Simulation summary

Ba2 O6 Os1 Sr1 (I4/m); DFT-r2SCAN; nearest neighbours (Os–O): 1.90 Å; nearest neighbours (Sr–O): 2.40 Å; nearest neighbours (Ba–O): 2.78 Å
C12H10N4O6 (C2/c); r2SCAN+rVV10; nearest neighbours (C–H): 1.08 Å; nearest neighbours (O–N): 1.22 Å; nearest neighbours (C–C): 1.37 Å
Ge6 Pd1 Yb2 (Cmce); DFT-r2SCAN; nearest neighbours (Ge–Ge): 2.45 Å; nearest neighbours (Pd–Ge): 2.46 Å; nearest neighbours (Yb–Ge): 3.00 Å
Cu11 Ga9 (P2/m); DFT-r2SCAN; nearest neighbours (Cu–Cu): 2.41 Å; nearest neighbours (Cu–Ga): 2.42 Å
I7 Rh3 Se1 (P3m1); r2SCAN+rVV10; nearest neighbours (Rh–Se): 2.48 Å; nearest neighbours (Rh–I): 2.66 Å
CaCm2H8 (Immm); DFT-r2SCAN; nearest neighbours (H–H): 2.21 Å; nearest neighbours (Ca–H): 2.25 Å; nearest neighbours (Cm–H): 2.26 Å
TbErNCl3 (C2/m); r2SCAN+rVV10; nearest neighbours (Er–N): 2.20 Å; nearest neighbours (Tb–N): 2.29 Å; nearest neighbours (Er–Cl): 2.71 Å; nearest neighbours (Tb–Cl): 2.77 Å
Fe1 Mn3 (P21/m); DFT-r2SCAN; nearest neighbours (Mn–Fe): 2.50 Å; nearest neighbours (Mn–Mn): 2.52 Å
NaLiNi2F6 (R3); r2SCAN+U; nearest neighbours (Ni–F): 1.98 Å; nearest neighbours (Li–F): 2.03 Å; nearest neighbours (Na–F): 2.17 Å
TiMn2Al5 (I4/mmm); DFT-r2SCAN; nearest neighbours (Mn–Al): 2.57 Å; nearest neighbours (Ti–Al): 2.75 Å
Ta2V3Rh (P63/mmc); DFT-r2SCAN; nearest neighbours (V–V): 2.41 Å; nearest neighbours (V–Rh): 2.56 Å; nearest neighbours (Ta–Rh): 2.92 Å
Cr2 Hf1 Se6 Tl3 (C2/m); DFT-r2SCAN; nearest neighbours (Cr–Se): 2.59 Å; nearest neighbours (Hf–Se): 2.67 Å; nearest neighbours (Tl–Se): 3.33 Å
Pd8Zn2Se (P4/mmm); DFT-r2SCAN; nearest neighbours (Pd–Se): 2.55 Å; nearest neighbours (Pd–Zn): 2.73 Å; nearest neighbours (Pd–Pd): 2.74 Å
Cu2 Hf4 O1 (Fd-3m); DFT-r2SCAN; nearest neighbours (Hf–O): 2.26 Å; nearest neighbours (Hf–Cu): 2.64 Å
Sr19Cu19O41 (Cmmm); DFT-r2SCAN; nearest neighbours (Cu–O): 1.76 Å; nearest neighbours (Sr–O): 2.57 Å
H8 Sr1 Y2 (Immm); DFT-r2SCAN; nearest neighbours (H–H): 2.19 Å; nearest neighbours (Y–H): 2.21 Å; nearest neighbours (Sr–H): 2.39 Å
B1 Cu3 Ni3 Zn2 (P-62m); DFT-r2SCAN; nearest neighbours (Ni–B): 2.03 Å; nearest neighbours (Cu–Zn): 2.44 Å
Ag1 Cl6 Ni1 Rb1 (P312); r2SCAN+U+rVV10; nearest neighbours (Ni–Cl): 2.40 Å; nearest neighbours (Ag–Cl): 2.50 Å; nearest neighbours (Rb–Cl): 3.23 Å
Cu1 In1 Sc1 (P-62m); DFT-r2SCAN; nearest neighbours (Cu–In): 2.65 Å; nearest neighbours (Sc–Cu): 2.86 Å
Be2 Zr1 (P6/mmm); DFT-r2SCAN; nearest neighbours (Be–Be): 2.20 Å; nearest neighbours (Zr–Be): 2.74 Å
Au2 Ti1 Zr5 (P-4m2); DFT-r2SCAN; nearest neighbours (Zr–Zr): 2.70 Å; nearest neighbours (Zr–Ti): 2.73 Å; nearest neighbours (Zr–Au): 3.03 Å
C3H20Cl2N2O5Pt (P-1); r2SCAN+rVV10; nearest neighbours (H–O): 0.97 Å; nearest neighbours (N–H): 1.03 Å; nearest neighbours (H–C): 1.09 Å; nearest neighbours (Pt–O): 2.00 Å; nearest neighbours (Pt–Cl): 2.32 Å
Ca1 O6 Pu1 Sc1 (P-31c); DFT-r2SCAN; nearest neighbours (Pu–O): 2.00 Å; nearest neighbours (Sc–O): 2.11 Å; nearest neighbours (Ca–O): 2.40 Å
La1 Mg1 Zn2 (Fm-3m); DFT-r2SCAN; nearest neighbours (La–Zn): 3.06 Å; nearest neighbours (Mg–Zn): 3.06 Å
B2 Fr1 O6 Pa1 (Pmn21); DFT-r2SCAN; nearest neighbours (B–O): 1.36 Å; nearest neighbours (Pa–O): 2.11 Å; nearest neighbours (Fr–O): 3.28 Å
Te4 Y3 (C2/m); r2SCAN+rVV10; nearest neighbours (Y–Te): 3.02 Å
Na4 O16 Th1 W4 (I41/a); DFT-r2SCAN; nearest neighbours (W–O): 1.75 Å; nearest neighbours (Na–O): 2.33 Å; nearest neighbours (Th–O): 2.41 Å
Cu2 Ga4 Rh1 Sr1 (R-3m); DFT-r2SCAN; nearest neighbours (Cu–Ga): 2.51 Å; nearest neighbours (Rh–Ga): 2.59 Å; nearest neighbours (Sr–Ga): 3.22 Å
NaBiMnCl6 (P-31c); r2SCAN+U+rVV10; nearest neighbours (Mn–Cl): 2.54 Å; nearest neighbours (Bi–Cl): 2.72 Å; nearest neighbours (Na–Cl): 2.81 Å
Eu1 Mn1 O3 Rb1 (Cmcm); r2SCAN+U; nearest neighbours (Mn–O): 1.94 Å; nearest neighbours (Eu–O): 2.35 Å; nearest neighbours (Rb–O): 3.02 Å
Ac1 Au3 Si1 (I4mm); DFT-r2SCAN; nearest neighbours (Au–Si): 2.41 Å; nearest neighbours (Ac–Au): 3.37 Å
H1 I1 O2 Pb2 (C2/m); r2SCAN+rVV10; nearest neighbours (O–H): 0.97 Å; nearest neighbours (Pb–O): 2.26 Å; nearest neighbours (H–I): 2.55 Å